Simulation summary

r2SCAN molecular dynamics run on Si0.5Ge0.5(100)-(2×1), with one H on each dimer atom, then modified (H replaced by F: 3.3 per nm²), recoil ejection of SiF from the surface, kick along the outward normal to the group SiF as a whole, which has 3 Si-Ge bonds to the surface and whose Si lies 1.52 Å below the highest atom, 1.22 nm² cell at 0 K, one trajectory after a recoil of 7.502 eV finished: kinetic energy of the SiF centre-of-mass motion normal to the surface after 107.8 fs = 0.98 eV, kinetic energy of the SiF centre-of-mass motion normal to the surface after 134.8 fs = 0.72 eV, kinetic energy of the SiF centre-of-mass motion normal to the surface after 166.3 fs = 0.54 eV
DFT (PBEsol) run on monoclinic ZrO2, space group P21/c, doped with magnesium (3.12% of cation sites) and containing 1.56% compensating oxygen vacancies, clamped to the polar phase's (001) plane at +2% biaxial strain, in its own lowest orientation, one quasi-random Zr31MgO63 cell (remark: not checked against measurements) finished: energy above the polar Pca2_1 film = -81.4 meV per formula unit
r2SCAN+rVV10 run on Si dangling bond back-bonded to two N and one O near the Si4O5N2/Si(001) interface, 4.1 Å into the amorphous Si4O5N2 from interface 1, total charge 0, reaction: Si-F + H2O → Si-OH + HF (remark: one path at one site in one model; an end point may not be fully relaxed; not checked against measurements) finished: Ea,fwd = 1.73 eV
HSE06 ΔSCF on r2SCAN+rVV10 geometries run on bare MgO(100), surface O atom (bonded to 4 Mg, and to Si of the adsorbate; 0.5 Å above the adsorbate-free surface's top heavy atom) beside intact adsorbed SiCl4, coverage 0.71 per nm² (remark: its lab check passed, but had no case like this; a bond of the surface opens) finished: O 1s XPS binding energy referred to the vacuum level of the surface before adsorption and calibrated to a single measured peak = 535.93 eV, O 1s binding energy shift relative to the substrate peak = 2.24 eV
r2SCAN-D4/SMD//B3LYP-D4 run on aqueous cleavage of the Si-O bond of Si(OPO(OH)2)(OSiH3)2-OSiH3 (a cluster model of SiO2) by OH⁻, 3 further explicit waters, etchant at 1 mol/L, associative path (remark: this method missed its lab check) finished: ΔG‡(25 °C, largest rise from reactants or any earlier minimum) = 38.7 kJ/mol, log₁₀(k_TST/s⁻¹) per bond (25 °C, [etchant] = 1 M) = 6.0
B3LYP-D4/C-PCM run on first transition state in the aqueous cleavage of the Si-C bond of Si(OSiH3)3-CH3 (a cluster model of a low-k organosilicate) by water (helped by NH3), 3 further explicit waters, etchant at 1 mol/L, associative path; at this point: Si-O forms and H transfer finished: d(Si–C) for the bond to the leaving group = 1.866 angstrom, imag. freq. (abs. value) = 516 1/cm, interatomic distance r(Si-O) for the developing bond = 1.944 angstrom, forming bond–leaving group bond angle = 89 deg
PBEsol ΔSCF on r2SCAN+rVV10 geometries run on bare alpha-Al2O3 (0001), C atom (in CH3Al; bonded to 3 H and Al) of reacted AlHMe2 (split into CH3Al (on O), H (on Al) and CH3 (on Al)), coverage 0.73 per nm² (remark: not checked against measurements; other products may be lower) finished: core-level C 1s binding-energy shift (relative to C bonded to 3 H and Al in gaseous AlHMe2) = -1.52 eV
HSE06-D3//r2SCAN+rVV10 run on HCOOH adsorbed on fluorinated monoclinic HfO2(001) with 7.6 bridging F per nm², coverage 0.95 per nm², intact (remark: not checked against measurements; one of several forms of this termination; the surface is metastable, as it has a lower form) finished: adsorption energy (negative if bound) = -1.49 eV